Calculated properties

nickel monosilicide (Pnma), freestanding NW (wire axis ∥ [001], D = 1.26 nm), longitudinal transport at 300 K, one 58-atom Ni₂₉Si₂₉ unit per period, from projections onto atom-centered spheres by r2SCAN (remark: partly reconstructed from the ideal cut) → ballistic conductance fraction at undercoordinated sites 61.0 %
cobalt monosilicide (P2₁3), unsupported (100) film with a thickness of 1.75 nm, made, 32 atomic planes, top and bottom both Co/Si-terminated, each 1.32 Å from the next Co/Si layer inward as cut, 300 K, transport along the in-plane <100> axis of lower conductance, from projections on atom-centered spheres by r2SCAN (remark: magnetic here, unlike the bulk, perhaps spuriously; functionals differ widely on its moments) → proportion of the total ballistic conductance G_bal in atomic plane 13 from the top (a plane of silicon) 0.2 %, proportion of the total ballistic conductance G_bal in atomic plane 14 from the top (a plane of cobalt) 2.6 %, proportion of the total ballistic conductance G_bal in atomic plane 15 from the top (a plane of cobalt) 3.4 %, proportion of the total ballistic conductance G_bal in atomic plane 16 from the top (a plane of silicon) 0.2 %, proportion of the total ballistic conductance G_bal in atomic plane 17 from the top (a plane of silicon) 0.3 %, proportion of the total ballistic conductance G_bal in atomic plane 18 from the top (a plane of cobalt) 4.2 %